r²SCAN+rVV10 run on NaCl-type AlN with 4.17% Zn and 4.17% Ti substitution on the cation sublattice, stress-free, one quasi-random Al44Zn2Ti2N48 cell finished: average volume per cation = 16.71 Å³
r²SCAN+rVV10 run on t-phase (P42/nmc) Hf0.5Zr0.5O2 with W dopants on 6.25% and compensating vacancies on 3.12% of the cation sublattice, stress-free, one quasi-random Zr15Hf14W2O64 cell (remark: the tetragonal cell is distorted, and is tetragonal only on average) finished: average volume per cation = 33.56 Å³
r²SCAN+rVV10 run on scandium-doped wurtzite GaN (16.7% of cation sites), (0001) film at +2% biaxial strain, one quasi-random Ga40Sc8N48 cell, uniform polarization reversal through the layered hexagonal structure finished: volume per cation site at the transition state = 22.49 Å³, c/a at the transition state = 1.445, calculated E_gap (at the transition state) = 2.16 eV
r²SCAN+rVV10 run on layered hexagonal (held flat) AlN with Er on 41.7% of the cation sites, stress-free, one quasi-random Al28Er20N48 cell finished: average volume per cation = 25.29 Å³, c/a ratio = 1.280